DFT results

Q: What does DFT (r2SCAN) give for Li5Sn2Bi (P4/nmm, #129)?
A: The heat of formation is -0.44 eV atom⁻¹.

Q: What does DFT (r2SCAN) give for the Cu14ZnSi4(1 1 0) surface (I-42d, #122)?
A: The surface energy per unit area is 1.53 J/m².

Task: estimate the DFT (r2SCAN) result for Al2Sn2O7 (Fd-3m).
Answer: magnetic moment per atom 0.00 μB/atom

Q: What does DFT (r2SCAN) give for the Tl2TiTa2WO11(0 0 1) surface (C2/c, #15)?
A: The surface energy per unit area is 0.57 J/m².

Q: What does Boltzmann equation in r2SCAN+rVV10 give for WSiP3 (R3m, #160) (temperature: 300)?
A: The κl,avg (300 K, phonon BTE, r2SCAN) is 64.07 W/m·K, the mean relative phonon linewidth at 300 K (dispersion-corrected r2SCAN) is 0.2 % and the fraction of the phonon thermal conductivity carried by interband tunneling at 300 K (r2SCAN BTE) is 0.00 %.

Q: What does r2SCAN+DMFT at 600 K, paramagnetic give for Cs3MoO4 (Pnma, #62) (double counting: following, kelvin: 600)?
A: The largest long-lived local moment of the paramagnet along a single axis from dynamical mean-field theory is 0.80 Bohr magnetons and the highest DMFT-calculated instantaneous local moment along the quantization axis is 1.63 Bohr magnetons.

Task: estimate the DFT (r2SCAN) result for RbSrTiNbO6 (Cm, #8).
Answer: average volume per atom 12.9 Å³/atom

Task: estimate the a model fitted to full electron-phonon transport (PBEsol, on bands fitted to HSE06's) result for AgZn2GaSe4 (I-4, #82) (carriers: electrons).
Answer: optimal orientation-averaged n-type S²σ from a model fitted to full e-ph matrix elements 7.8 μW/(cm K²)

Task: estimate the r2SCAN's bands fitted to HSE06's (with spin-orbit coupling) result for RbTlIn2Se4 (I422, #97) (temperature: 600, bands: hse06, carriers: electrons, doping: 19).
Answer: electronic band gap used (HSE06 hybrid functional, spin-orbit effects included) 2.68 eV

Task: estimate the DFT (r2SCAN) result for the Ca2HfO4(1 1 1) surface (Pbam, #55).
Answer: surface energy per unit area 1.20 J/m²

Task: estimate the hybrid DFT (HSE06) result for YBi3O6 (Ia-3).
Answer: average volume per atom 16.4 Å³/atom

Task: estimate the DFT (r2SCAN) result for ZnSc8Ti9N18 (P-31m).
Answer: 633 nm reflectivity contrast between light polarizations 7 points, imaginary part of the interband dielectric function averaged over 800–2500 nm 18.0, volume-normalized absorption cross-section of a small spherical particle in water, averaged over λ = 700–1350 nm 22.0 μm² per μm³ and volume-normalized absorption cross-section of a small spherical particle in water, averaged over λ = 400–700 nm 15.3 μm² per μm³